{"compound": "short-circuited TiN(111)/Hf₀.₅Zr₀.₅O₂(001)/TiN(111) capacitor with a polar Pca2_1 film and Ti-terminated electrodes", "system": "ordered alloy slab spanning 8 cation planes, NaCl-structure TiN constrained to the film's in-plane lattice, one domain, abrupt interfaces, 1/2 extra hydrogen per outermost cation at the top interface, P referenced to cubic fluorite and pointing away from that interface", "method": "r2SCAN+rVV10", "remark": "not checked against measurements; the film became distorted at an interface; the reference film became distorted at an interface; includes any change in the interface's reconstruction", "change in total energy upon H addition to the stoichiometric interface, vs. H₂ at 0 K, uncorrected [eV per H added]": -0.61}